Calculated properties

A 2D sheet of Sn$_{3}$S$_{4}$Se$_{2}$ [#12] (2-layer slab) was studied in PBEsol+D3(BJ), where its calculated minimum direct band gap equals 0.876 eV.
Within r²SCAN+D3(BJ)-ATM, TaIrO$_{4}$(100) [#12] (t$_{film}$ = 11.9 Å) is found to have a calculated minimum direct band gap of 1.264 eV.
Within HSE03, HgZn$_{4}$Te$_{5}$ [#44] is found to have a calculated minimum direct band gap of 1.372 eV.
Within DFT-PBEsol, FrRbCu$_{2}$Te$_{2}$ [#8] is found to have a calculated minimum direct band gap of 0.410 eV.